AlBeP₃Si (Cc, No. 9)
functional: r2SCAN
V/N: 17.9 Å³ per atom

Heusler GaRu₂V
functional: r2SCAN
electronic DOS in a window of about ±0.2 eV centered on the Fermi energy: 0.140 states/eV per atom

S₂Se₂SnTi (P3m1, No. 156), 2 GPa
functional: TPSSh
computed bandgap: 0.59 eV

MgAl2Te4 (R-3m)
functional: r²SCAN+D3(BJ)
V/N: 30.8 Å³ per atom

Nb₂Ta₄W₃ (P3̄m1, No. 164)
functional: r2SCAN
remark: without LO-TO splitting
ω_max(Γ): 221 cm⁻¹

CdCsMg₂O₄Rb (Cm, No. 8)
functional: r2SCAN
min. optical phonon freq. at Γ (imag. as negative): 32.48 cm⁻¹
average high-frequency dielectric constant: 3.416
zero-frequency electronic refractive index (directional average): 1.848

C₄HfSnTi₂ (P3m1, No. 156)
functional: r2SCAN
E_form: -0.17 eV per atom

AgCdY₂ (Fm3̄m, No. 225)
functional: SCAN
remark: doubtful: it includes the strain energy of another functional's geometry
E_form: -0.46 eV per atom